Calculated properties

Q: What does r²SCAN+rVV10 give for monoclinic ordered CaMn$_2$As$_{1.5}$P$_{0.5}$ [C2/m]?
A: The hole mass in the heaviest direction is 1.36 mₑ, the holes' distance to the next band at their edge is 0.00 eV, the electrons' least distance to the next band, among the states near their edge is 0.01 eV, the holes' least distance to the next band, among the states near their edge is 0.00 eV, the distance from the electrons' edge to the other spin's is 0.00 eV and the distance from the holes' edge to the other spin's is 0.00 eV.